r2SCAN run on UCr6P4 (uranium chromium phosphide) [P-6m2], (11-20) face, outermost layer P, subsurface 2 Cr finished: μ_loc (topmost Cr atoms) = 3.12 μ_B, μ_loc (topmost U atoms) = 2.27 μ_B
r²SCAN with HSE06 band edges run on Sr2NF (strontium nitride fluoride) [Fd-3m], V_Sr center finished: E(3+/4+) - E_VBM = 0.60 eV, E_CBM - E(3+/4+) = 1.85 eV, E(2+/3+) - E_VBM = 0.83 eV, E_CBM - E(2+/3+) = 1.62 eV, E(+/2+) - E_VBM = 0.88 eV, E_CBM - E(+/2+) = 1.57 eV
r2SCAN run on SrIrTeO6 [P312], (10-10) surface, ending in Te over 2 O and, on the other side, ending in SrO2 over Ir finished: average surface energy = 1.00 J/m2, tensile surface stress averaged over both faces and all in-plane directions = 0.6 N/m
r2SCAN run on InGaZnO4 (IGZO) [P2/m], V_In-Mg_Zn, compositionally ordered alloy (remark: Mg_Zn–v_In(-2) can rearrange into a lower defect; Mg_Zn–v_In can rearrange into a lower defect) finished: metastable E(2-/-) - E_VBM = 0.42 eV
r²SCAN+rVV10 with HSE06 band edges run on Cd4BeSe5 [I-4], Be vacancy, in the growth that favours it most (remark: further charges may be stable) finished: defect formation energy at the valence band maximum (q = +2) = 1.62 eV, defect formation energy at the valence band maximum (q = 0) = 2.21 eV, defect formation energy at the valence band maximum (q = -1) = 2.54 eV, defect formation energy at the valence band maximum (q = -2) = 3.48 eV
r2SCAN run on (110) intermetallic NbZnAl surface [Imma], outermost layer a half layer of Nb, subsurface ZnAl finished: vertical relaxation of surface niobium (negative towards the centre of the slab) = -0.35 Å
r²SCAN with HSE06 band edges run on In2TeO6 [P321], Nd on In's site, site 3e at 0.37 0 0, in the growth that favours it most finished: midgap formation energy = 0.24 eV
r²SCAN with HSE06 band edges run on B [Pnnm], interstitial Cu, in the growth that favours it most finished: defect formation energy at the valence band maximum (q = +1) = 1.87 eV, defect formation energy at the valence band maximum (q = 0) = 4.04 eV, defect formation energy at the valence band maximum (q = -1) = 6.71 eV
r2SCAN run on CaZn2 [Imma], (110) surface, ending in Zn over Ca finished: work function φ = 3.26 eV
HSE06 run on Ga27As26N [P1], H_i center finished: E(0/+) - E_VBM = 1.02 eV, donor ionization energy (0/+) = 0.05 eV
r2SCAN run on NbNiB2 (niobium nickel boride) [Pnma], (100) face, outermost layer 2 Ni, subsurface Nb finished: work function φ = 4.48 eV
r2SCAN run on BaVO2(AsO4) [P21/c], (011) surface, ending in O over O and BaAs, from the bulk band edges finished: valence band maximum below the vacuum level = 7.45 eV
HSE06 run on zinc-blende GaAs [F-43m], Zn on Ga's site next to interstitial Li (remark: shallow levels aren't counted) finished: only stable charge state = 0 e
HSE06 run on LuNb6Cl18 (lutetium niobium chloride) [R-3], (10-11) face, outermost layer Cl, subsurface 2 Cl, from the bulk band edges finished: valence band maximum below the vacuum level = 5.64 eV
HSE06 run on SnO2, Y migration by the vacancy mechanism, rutile, on Sn's site, paired with a vacancy of Sn, charge -5 (remark: r2SCAN's barrier changed by -0.40 eV from the smaller supercell to the larger, so it may not be converged in the cell's size; The guest and the vacancy have formal charges of one sign, so they may repel, and be kept together only by the definition; r2SCAN's value in the smaller cell, where this and the later corrections are taken, differs from the larger cell's by 0.40 eV; this method missed its lab check) finished: energy barrier for migration in three dimensions = 2.44 eV
HSE06 run on AgNO3 (silver nitrate) [R3c], V_Ag center (remark: further charges may be stable) finished: acceptor ionization energy (-/0) = 0.81 eV, E_CBM - E(-/0) = 2.77 eV
HSE06 run on Ga4CdP4S [R3m], Sm_Cd center (remark: 4f levels left out) finished: E(0/+) - E_VBM = 2.34 eV, donor ionization energy (0/+) = 0.02 eV
HSE06 run on ZnSiAsP [Cc], V_As center finished: E(0/+) - E_VBM = 0.70 eV, donor ionization energy (0/+) = 1.11 eV, acceptor ionization energy (-/0) = 1.12 eV, E_CBM - E(-/0) = 0.69 eV
r2SCAN run on (102) intermetallic Ni3Cu surface [P4/mmm], outermost layer Ni3Cu, subsurface Ni3Cu finished: vertical relaxation of surface nickel (negative towards the centre of the slab) = -0.03 Å, vertical relaxation of surface copper (negative towards the centre of the slab) = 0.01 Å
r2SCAN run on AgAlS1.792Se0.208 [I-42d], randomly substituted solid solution finished: volume = 21.6 Å³/atom
RPA+ on HSE06's orbitals run on garnet YAG, migration of the carbon interstitial, net charge +4 (remark: this method missed its lab check) finished: energy barrier for migration in three dimensions = 2.20 eV
PBE0 run on AlN (aluminum nitride), Ti_Al-Ge_Al finished: metastable E(0/+) - E_VBM = 4.80 eV, metastable acceptor ionization energy (-/0) = 4.81 eV
r²SCAN+rVV10 with HSE06 band edges run on Ba2TiS4 [Pnma], P on S's site, site 4c at 0.19 0.25 0.4 finished: E(2+/3+) - E_VBM = 0.74 eV, E_CBM - E(2+/3+) = 2.21 eV, E(+/2+) - E_VBM = 1.02 eV, E_CBM - E(+/2+) = 1.93 eV, E(-/+) - E_VBM = 1.35 eV, E_CBM - E(-/+) = 1.60 eV
r²SCAN with HSE06 band edges run on ordered MgSe0.2S0.8 [I4/mmm], N_Se center (remark: further charges may be stable) finished: photoluminescence linewidth at 300 K for recombination of a conduction-band electron with the defect in charge state 0 = 0.42 eV